Computed values

ωB97M-V/SMD//B3LYP-D4 run on Si–Si bond breaking by HF attack on SiH(SiH3)2-SiH3 in water (cluster model for Si), direct reaction in 1 M etchant without forming an adduct, 6 extra explicit solvent waters (remark: this method missed its lab check) finished: G_rel of the reactant complex (RC) at 25 °C, with the infinitely separated reactants set to zero = 26.9 kJ/mol, ΔG(TS) relative to separated reactants (Si–F formation, Si–Si scission, H transfer, 25 °C) = 117.0 kJ/mol, ΔG(separated reactants → product complex) at 25 °C = -41.0 kJ/mol
r2SCAN+rVV10 run on initially bare Nb(110), after adsorbing 6.5 O per nm², reaction O(g) → O(surface), 0.92 nm² cell (remark: this method missed its lab check) finished: cumulative average reaction energy up to this coverage, starting from zero = -8.02 eV